First-principles data

| Compound | Space group | Method | Pugh's ductility index (B/G) | Longitudinal acoustic velocity [km s⁻¹] | Transverse speed of sound [km s⁻¹] | Average speed of sound [km s⁻¹] | T<sub>Debye</sub> [K] | Minimum lattice thermal conductivity κ<sub>min</sub> [W/(m K)] |
|---|---|---|---|---|---|---|---|---|
| La2TeO6 | P212121 | r²SCAN | 2.42 | 5.42 | 2.80 | 3.13 | 377 | 1.0 |